DFT results

- O vacancy near the amorphous SiO2/amorphous InGaZnO4 interface, 1.6 Å from interface 1 in a-SiO2, coordinated by 2 Si and 1 Zn: DFT-HSE06 (remark: one site in one model; one charge is only metastable; this method missed its lab check; includes rebonding) configuration coordinate displacement ΔQ for the +2/0 transition 28.3 amu^½ Å
- CHC(O)CFO/Cu(111) adsorption system: rev-vdW-DF2 net Bader charge of the adsorbate -0.85 e, adsorption-induced work function change at a coverage of one adsorbate per 0.9 nm² 0.89 eV, ω_max of the adsorbate (harmonic) 2937 cm-1
- Nb in Im-3m, cleavage on the (100) plane, cut between atomic planes 1.65 Å apart: DFT-r2SCAN broken-bond density 55.0 per nm², P-wave modulus perpendicular to the plane 254 GPa
- In-Ga-Zn oxide (amorphous, 3:2:1 metal atomic ratio), O atom (bonded to 2 In and 1 Ga; 3.44 Å from the defect) at interstitial H (charge -1; as a hydroxyl; nearest metals In at 2.6 Å, In at 2.7 Å, In at 2.9 Å, In at 2.9 Å and Ga at 3.2 Å): HSE06 on r²SCAN geometries (remark: such values missed their lab check; a learned potential made the glass; it may ionize in a larger cell; metals trap two of the electrons, and in HSE06 such forms are almost never as stable as charge +1) electric quadrupole coupling constant C_Q of the O-17 nucleus 4.99 MHz
- the aqueous cleavage of the Si-Si bond of Si(OH)3-SiH3 (a cluster model of silicon) by HCl, 3 further explicit waters, etchant at 1 mol/L, its parts already together, direct path with no adduct: ωB97M-V/SMD//B3LYP-D4 (remark: this method missed its lab check) gas-phase electronic contribution to the activation free energy at 25 °C 49.7 kJ/mol, continuum solvation contribution to the Gibbs energy of activation at 25 °C 25.9 kJ/mol, ZPE part of the Gibbs barrier (25 °C) -1.2 kJ/mol, thermal correction to ΔH‡ at 25 °C (ZPE not included) 3.4 kJ/mol, entropic barrier −TΔS‡ at 25 °C 42.9 kJ/mol
- gaseous Co(NO)⁻, doublet, anion of: nitrosylcobalt: ωB97X-D3(BJ) ZPE 0.136 eV
- PSG with a 1:8 P:Si atomic ratio (modeled as Si32P4O74), one NH3 molecule, at the bottleneck of one simulation cell, within a ring of 7 Si, 2 P and 9 O, centered 2.32 Å from the nearest atom of the unperturbed glass, shortest contact H···O 2.05 Å: transition-state theory on r²SCAN+rVV10 (remark: not checked against measurements; the glass is a bond-switching model; may hold only below about 10^3 Pa; uncertain by an order of magnitude or more; a real film may be far more permeable) log₁₀ gas permeability in mol·m/(m²·s·Pa), that cell, dilute limit, 25 °C -18.3
- adsorbate-free Ge(001)-(2×1), reaction AsH3(g) → AsH2* + H* (dissociative adsorption) at neighbouring atoms of two dimers in one row (bare Ge and bare Ge), surface supercell of 2.56 nm²: r²SCAN+rVV10 As-Ge bond length of the newly formed bond in the product 2.45 angstrom, H-Ge bond length of the newly formed bond in the product 1.54 angstrom
- N dangling bond (backed by two Si) near the interface of SiO2 on Si3N4 (model 2), 1.2 Å into the a-Si3N4 from interface 2: TASK (remark: one site in one model; one charge is only metastable; the glass itself may hold the carrier; the same calculation in HSE06 missed its lab check) ε(+1/0) − E_VBM, a-Si3N4 -0.56 eV
- N occupying the oxygen site in a-InGaZnO4 cooled from the melt at 3 K/ps, O site, original bond lengths Ga–O 1.85 Å, Zn–O 1.97 and 2.14 Å, In–O 2.21 Å: DD-PBE0 (remark: a learned potential made the glass; not checked against measurements, and a related check on crystals missed; one site in one model; includes a lasting rearrangement of the glass) transition level ε(+1/-1) measured down from the CBM 1.47 eV, transition level ε(+1/-1) measured from the VBM 2.00 eV
- Si-O bond breaking by aqueous H3PO4 etchant in a SiF3-OB(OH)2 cluster model of BSG (borosilicate glass), explicit solvation by 3 further H2O, 1 mol dm⁻³ etchant, by an associative mechanism: LC-ωPBE-D3(BJ)/SMD//B3LYP-D4 (remark: this method missed its lab check; the change with temperature is unreliable; rough, as its top isn't a saddle) per-bond log10 TST rate (rate in s⁻¹) for 1 M etchant at T = 80 °C 6.5, per-bond log10 TST rate (rate in s⁻¹) for 1 M etchant at T = 160 °C 5.7
- interstitial H in amorphous Ga-Zn-O with an Ga/Zn atomic ratio of 1/5, site-averaged: HSE06 (relaxed in HSE06) + transition-state theory with r²SCAN prefactors (remark: a learned potential made the glass; not checked against measurements; a larger cell would probably lower r2SCAN's barrier at most sites) order of magnitude (log10) of the per-second rate of the lowest-barrier hop from H on metal to hydroxyl at 100 °C, charge -1 0.1, order of magnitude (log10) of the per-second rate of the lowest-barrier hop from H on metal to hydroxyl at 250 °C, charge -1 3.8, order of magnitude (log10) of the per-second rate of the lowest-barrier hop from H on metal to hydroxyl at 400 °C, charge -1 5.9
- amorphous SiO2 with 4.1 OH groups/nm², Hf atom (in a molecule with no bond to the surface; bonded to 12 C) of intact adsorbed HfCp2Me2, 0.69 nm⁻² coverage: r²SCAN+rVV10 (remark: one small patch, and a learned potential made the glass; the surface is metastable, as it has a lower form) distance from Hf to its nearest bonded C neighbour 2.24 angstrom, maximum bond distance r_max(Hf–C) 2.54 angstrom, height above the topmost non-hydrogen atom of the adsorbate-free surface 0.8 angstrom
- alpha-Al2O3 in R-3c, C_{O}, charge -1, spin 1/2, about C2 symmetry, nucleus: Al with 1 C at 1.88 Å and 5 O at 1.88 to 2.06 Å, 1.88 Å from the atom with the most spin, mean of 2 alike: DFT-HSE06 (remark: the isotropic part lacks core polarization) smallest-magnitude principal component of A(²⁷Al) -4.78 MHz, principal ²⁷Al hyperfine coupling of second-largest magnitude -15.4 MHz, aluminum-27 A-tensor principal value with the largest magnitude -16.0 MHz
- gaseous ZnEt(NHtBu), name: (tert-butylamido)(ethyl)zinc: binary-encounter-Bethe (BEB) theory on Hartree-Fock orbitals with an ωB97M-V threshold (remark: not checked against measurements) total electron-impact ionization cross section at 50 eV 19.9 Å², total electron-impact ionization cross section at 70 eV 21.3 Å², total electron-impact ionization cross section at 100 eV 21.0 Å², total electron-impact ionization cross section at 200 eV 17.0 Å², total electron-impact ionization cross section at 500 eV 10.3 Å², total electron-impact ionization cross section at 1000 eV 6.36 Å²
- bare TiN(100) surface, WCl5 adsorbed on a full inhibitor layer of acetylacetone (enol) (bound by Hacac → C5H7O2* + ½ H2; 3.4 per nm²), supercell area of 1.78 nm²: rev-vdW-DF2//r²SCAN+rVV10 (remark: not checked against measurements; the adsorbed precursor is ionized, so this holds only at about one per cell) adsorption energy of the intact molecule, negative when bound -1.40 eV
- In-Ga-Zn oxide (amorphous, 1:3:2 metal atomic ratio), O atom (bonded to 3 Ga at 1.86 to 1.99 Å), undefected host, quenched structure no. 3: DFT-r2SCAN (remark: such values missed their lab check; a learned potential made the glass) electric quadrupole coupling constant C_Q of the O-17 nucleus 4.69 MHz, EFG tensor asymmetry 0.10
- net deposition reaction Mo(PF3)6 (g) + 4 SiH3Cl (g) -> MoSi2 (s) + 6 PF3 (g) + 2 SiCl2 (g) + 6 H2 (g): ωB97M-V with measured sublimation enthalpies and rev-vdW-DF2's formation energy of the solid (remark: this method missed its lab check) enthalpy change of the reaction at 298 K 3.27 eV
- interstitial-type H defect near the boundary of non-crystalline Al2O3 on non-crystalline InGaZnO4, on the a-Al2O3 side, 5.2 Å from interface 2, bonds: 1 O at charge +1, 3 Al at charge -1, Fermi level at the valence band maximum of a-InGaZnO4, chemical potential from H2 molecules: DFT-r2SCAN (remark: one site in one model; not checked against measurements) defect formation energy in charge state +1 -2.10 eV, defect formation energy in charge state 0 2.37 eV
- clean (110) facet of W, Mo(CO)6 adsorbed on a full inhibitor layer of CF3COOH (bound by CF3COOH → C2OF3* + O* + ½ H2; 3.4 per nm²), supercell area of 1.48 nm²: transition-state theory on r²SCAN+rVV10 (remark: not checked against measurements; with estimated vibrations) log10 of the first-order rate constant for molecular desorption in s⁻¹ at 150 °C 12.9
- amorphous Ta2O5 with 4.7 OH per nm², reaction O-H* + Ru(EtCp)2 → O-Ru(EtCp)* + EtCpH (Ru(EtCp)2 = bis(ethylcyclopentadienyl)ruthenium) at a full inhibitor layer of butylphosphonic acid (bound by BuPO3H2 + OH* → PC4H10O3* + H2O; 4.7 per nm²), less one molecule per cell,, 1.27 nm² cell, gas at 10 Pa: transition-state theory on optB88-vdW//r²SCAN+rVV10 (remark: not checked against measurements; from a constrained structure, not a true saddle; one patch of a glass that a learned potential made; the reference layer relaxed to a lower form; the slab has a lower form; with estimated vibrations) log10[k(250 °C)/s⁻¹] for the adsorbed precursor state reacting -17.6
- wurtzite AlN in P63mc, As_{Al}: DD-RSH-CAM transition level ε(+2/0) measured from the VBM 3.95 eV, transition level ε(+2/0) measured down from the CBM 2.45 eV, transition level ε(0/-2) measured from the VBM 5.18 eV, transition level ε(0/-2) measured down from the CBM 1.22 eV
- gas-phase dissociative electron attachment e⁻ + ZnEt(NH2) → Zn(NH2) + C2H5⁻: B2GP-PLYP-D3(BJ)//ωB97X-D3(BJ) (remark: not checked against measurements) thermodynamic energy threshold E_thr at 0 K 3.26 eV
- perovskite-type SrTiO3 in which barium replaces 3 of the strontium atoms in 4 formula units, lowest arrangement found, (001) film at +3% biaxial strain, space group Pmm2, pseudocubic axes a ≤ b: r²SCAN+rVV10 (remark: this method missed its lab check; for one orientation of the dopants; the cell is polar, so this may be a frozen ferroelectric's response; r2SCAN+rVV10 missed a lab check of how strain shifts anatase's soft mode; omits the quantum motion that keeps real SrTiO3 non-polar) soft-mode frequency along the a axis 150 cm-1, b-axis soft-mode frequency 150 cm-1, frequency of the soft mode polarized along c 198 cm-1, a-axis soft-mode contribution normalized to the a-axis ionic dielectric constant 0.20, relative weight of the soft mode in the phonon part of the permittivity (E ∥ b) 0.20, Δε_soft/ε_ion along c 0.79